| compound | symmetry | method | calculated smallest direct gap [eV] |
|---|---|---|---|
| Hg3BiClI2 | #6 | HSE | 0.249 |
| Cs2AgIrCl6 | #225 | HSE12 | 2.699 |